Simulation summary

| formula | symmetry | system | method | remark | result |
|---|---|---|---|---|---|
| rhombohedral HfZr2Se6 | No. 148 | two-dimensional (2D) nanosheet, layer count 3 | PBE+D3(BJ) | doubtful: the gap is so narrow that the bands may be inverted | hole eff. mass (directional harmonic avg.) 0.178 m0 |
| monoclinic YSc2InN4 | No. 12 | - | DFT (PBEsol) | - | hole eff. mass (directional harmonic avg.) 0.529 m0; isotropic shear modulus μ (Hill approximation) 122.4 GPa; E_VRH 302.3 GPa |